First-principles data

[r²SCAN+rVV10] Y2AgInTe4 (space group No. 160), (11-20) face: surface formation energy = 0.61 J/m^2
[DFT (r2SCAN)] lead zirconate (PbZrO3) (space group No. 38), (122) face: surface formation energy = 1.09 J/m^2
[DFT (r2SCAN)] TiNbN2 (space group No. 194), (10-10) face: surface formation energy = 2.05 J/m^2
[DFT (r2SCAN)] Ta2Os4ZnSn (space group No. 123), (001) face: surface formation energy = 3.00 J/m^2
[DFT (r2SCAN)] FeCoGe2 (space group No. 4), (021) face: surface formation energy = 1.26 J/m^2
[DFT (r2SCAN)] Cs6Sn2O7 (space group P21/c), (011) surface: surface formation energy = 0.37 J/m^2
[DFT (r2SCAN)] LuHfB4 (space group No. 191), (10-12) face: surface formation energy = 2.69 J/m^2
[DFT (r2SCAN)] CrIrTeO6 (space group No. 102), (110) face: surface formation energy = 0.97 J/m^2
[r²SCAN+rVV10] Ag3Ge2Si3P6 (space group No. 217), (332) face (remark: may be polar): surface formation energy = 1.24 J/m^2
[r²SCAN+rVV10] InPb3Bi (space group No. 8), (010) face: surface formation energy = 0.48 J/m^2
[r²SCAN+rVV10] Mg4HgCd2ZnSb16 (space group No. 23), (310) face: surface formation energy = 0.64 J/m^2
[DFT (r2SCAN)] LaAg8Al4 (space group No. 139), (321) face: surface formation energy = 1.16 J/m^2